RbK2TiBr6 (space group P1) was studied in r²SCAN+U+rVV10 shifted to the HSE06 gap, where its refractive index at long wavelengths equals 1.72, its electronic permittivity equals 2.95, its refractive index at 589 nm equals 1.76, its birefringence at long wavelengths equals 0.020, its birefringence at 589 nm equals 0.025 and its Abbe number equals 21.
Within r²SCAN+rVV10 shifted to the HSE06 gap, Cs2Pm2ZrS6 (space group C2/m) is found to have a refractive index at long wavelengths of 2.23, an electronic permittivity of 4.97, a refractive index at 589 nm of 2.37, a birefringence at long wavelengths of 0.143, a birefringence at 589 nm of 0.197 and a Abbe number of 10.
BaCdV2O7 (space group Pnma) was studied in r²SCAN shifted to the HSE06 gap, where its refractive index at long wavelengths equals 1.99, its electronic permittivity equals 3.95, its refractive index at 589 nm equals 2.04, its birefringence at long wavelengths equals 0.040, its birefringence at 589 nm equals 0.048 and its Abbe number equals 27.
FrY₂CuS₄ (space group Cmcm) was studied in r²SCAN shifted to the HSE06 gap, where its refractive index at long wavelengths equals 2.37, its electronic permittivity equals 5.62, its refractive index at 589 nm equals 2.53, its birefringence at long wavelengths equals 0.120, its birefringence at 589 nm equals 0.154 and its onset of direct absorption at 1 per μm equals 3.33 eV.
tetragonal Rb₂TeBr₆ was studied in r²SCAN+rVV10 shifted to the HSE06 gap, where its refractive index at long wavelengths equals 2.19, its electronic permittivity equals 4.81, its refractive index at 589 nm equals 2.41, its birefringence at long wavelengths equals 0.006, its birefringence at 589 nm equals 0.007 and its onset of direct absorption at 1 per μm equals 2.86 eV.
MgZnF4 (space group Pnc2) was studied in r²SCAN shifted to the HSE06 gap, where its refractive index at long wavelengths equals 1.44, its electronic permittivity equals 2.08, its refractive index at 589 nm equals 1.45, its birefringence at long wavelengths equals 0.011, its birefringence at 589 nm equals 0.012 and its Abbe number equals 110. As measured, MgZnF4 (phase not stated) has a refractive index of 1.4 (single crystal, at 589 nm, in the basal plane).
Within r²SCAN shifted to the HSE06 gap, Zn₄ZrTiO₈ (space group C2/m) is found to have a refractive index at long wavelengths of 2.05, an electronic permittivity of 4.22, a refractive index at 589 nm of 2.11, a birefringence at long wavelengths of 0.098, a birefringence at 589 nm of 0.112 and a Abbe number of 27.
NASICON-type KSn₂(PO₄)₃ was studied in r²SCAN shifted to the HSE06 gap, where its refractive index at long wavelengths equals 1.63, its electronic permittivity equals 2.65, its refractive index at 589 nm equals 1.64, its birefringence at long wavelengths equals 0.013, its birefringence at 589 nm equals 0.013 and its Abbe number equals 67.